{"formula": "CdGeK2SSe3", "sg": "Cm, monoclinic", "xc": "DFT (PBEsol)", "effective mass of electrons [m_0]": 0.47}
{"formula": "NaBa4B3N6", "sg": "Im-3m", "case": "neutral N interstitial, 28-atom cell, from the pure elements", "xc": "DFT (PBEsol)", "E_f [eV]": 2.1}